DFT results

Measurements on unstrained Sb2S3 (Pnma) find a smallest direct gap of 1.72 eV (single crystal, optical absorption). CAM-B3LYP predicts that stibnite antimony trisulfide (+1.5% shear strain between [001] and [010]) has a computed direct band gap of 4.516 eV.